{"compound": "Si2N2O", "space_group": "Cmc21", "system": "Nb_Si center, 1 in 16", "method": "DFT (r2SCAN)", "net spin moment of the cell [μB]": 1}
{"compound": "YScGa", "system": "(100)-oriented film, about 8 Å thick (on the ordered crystal's own axes), with Cd for the outermost Ga", "method": "SG4", "work function [eV]": 3.55}
{"compound": "K2SrThS4", "space_group": "P2/m", "system": "neutral Vac_K center (site 1 of 2), 48-atom cell, from the pure elements", "method": "r2SCAN+rVV10", "formation energy [eV]": 4.08}
{"compound": "ScZn2", "space_group": "P-62m", "system": "W_Sc center, 1 in 9", "method": "DFT (PBEsol)", "substitution energy [eV]": 2.39}
{"compound": "Sr4HfCoO8", "space_group": "Cmmm", "system": "neutral Vac_Sr center (site 2 of 2), 28-atom cell, from the pure elements", "method": "DFT (PBEsol)", "formation energy [eV]": 7.60}
{"compound": "ordered In0.6Al0.4Sb", "space_group": "I-4m2", "system": "neutral Vac_Sb center (next to 2 Al and 2 In), 30-atom cell", "method": "DFT (LDA)", "computed gap between filled and empty levels [eV]": 0.000}
{"compound": "hexagonal PdTe", "system": "Na_Pd center, 1 in 16", "method": "HSE12s", "density of states within about 0.4 eV of the Fermi level [states/eV per atom]": 0.425}
{"compound": "FrRuF6", "space_group": "R-3m", "system": "neutral F interstitial, 24-atom cell", "method": "DFT (PBEsol)", "remark": "doubtful: the moment doesn't fit the electron count, so bands are partly filled on this k-mesh", "computed widest gap near the Fermi level [eV]": 1.135, "computed gap between filled and empty levels [eV]": 0.000}
{"compound": "NaGaO2", "system": "(010)-oriented film, about 7 Å thick, with Ag for the outermost Na", "method": "DFT (PBEsol)", "mean distance to the nearest neighbour [Å]": 1.899, "height between the outermost atoms [Å]": 5.981, "distance from a replaced site to the nearest atom of the rest of the film [Å]": 2.188}
{"compound": "double perovskite Sr2AlTaO6", "system": "Bi_Ta center, 1 in 4", "method": "DFT (PBEsol)", "substitution energy [eV]": 8.45}
{"compound": "W3VS5Se3", "space_group": "P3m1", "system": "neutral Va_Se center (site 1 of 3), 36-atom cell", "method": "DFT (LDA)", "density of states within about 0.4 eV of the Fermi level [states/eV per atom]": 0.189}
{"compound": "VWFe2", "system": "(110)-oriented film, about 8 Å thick", "method": "HSE12s", "density of states within about 0.2 eV of the Fermi level [states/eV per atom]": 0.660}
{"compound": "SrNiSi2", "space_group": "R-3m", "method": "TM", "density of states within about 0.2 eV of the Fermi level [states/eV per atom]": 0.318, "mean Fermi velocity [10⁵ m/s]": 6.310}
{"compound": "Li4Y3LuPt4Ge4", "space_group": "P-43m", "method": "hybrid DFT (HSE06)", "energy of mixing from LiLuPtGe and LiYPtGe in the F-43m structure [meV/atom]": 0.057}
{"compound": "PbS", "space_group": "P63/mmc", "method": "DFT (r2SCAN)", "computed widest gap near the Fermi level [eV]": 0.245, "computed gap between filled and empty levels [eV]": 0.245, "lab value": "PbS (galena, Fm-3m): band gap 0.4 eV"}
{"compound": "AuSn3", "space_group": "C2", "system": "neutral Vac_Au center (site 3 of 3), 32-atom cell, Sn-rich", "method": "DFT (r2SCAN)", "remark": "doubtful: it includes the strain energy of another functional's geometry", "formation energy [eV]": 0.83}
{"compound": "AgAuTe", "space_group": "C2/m", "system": "Co_Ag center, 1 in 8", "method": "DFT (PBEsol)", "density of states within about 0.4 eV of the Fermi level [states/eV per atom]": 0.354, "spin polarisation near the Fermi level [%]": -24.89, "net spin moment of the cell [μB]": 1.83, "largest spin moment on one atom [μB]": 1.458}
{"compound": "BiInO3", "space_group": "Pnma", "system": "(001) surface, 11.2 Å film", "method": "hybrid DFT (HSE06)", "computed band gap [eV]": 3.41}
{"compound": "Rh3Si", "space_group": "I4/mcm", "system": "(101) surface, 10.8 Å film", "method": "r2SCAN+SOC", "density of states within about 0.2 eV of the Fermi level [states/eV per atom]": 0.895}
{"compound": "Ga6AlAs7", "space_group": "R3", "method": "DFT (LDA)", "computed widest gap near the Fermi level [eV]": 0.529, "computed gap between filled and empty levels [eV]": 0.529}
{"compound": "Ta4MoSi3C8", "space_group": "P3m1", "system": "B_C center (site 4 of 8), 1 in 24", "method": "hybrid DFT (HSE06)", "density of states within about 0.4 eV of the Fermi level [states/eV per atom]": 0.320}
{"compound": "BaNiZnAs2", "space_group": "I-4m2", "system": "(100) surface, 6.1 Å film", "method": "DFT (PBEsol)", "work function [eV]": 3.76}
{"compound": "Sr2TiTaO6", "space_group": "Fm-3m", "system": "neutral Vac_O center, 30-atom cell, from the pure elements", "method": "DFT (r2SCAN)", "formation energy [eV]": 6.84}
{"compound": "Mo3Ir", "space_group": "Pm-3n", "system": "Sn_Ir center, 1 in 8", "method": "r2SCAN+SOC", "substitution energy [eV]": 0.81}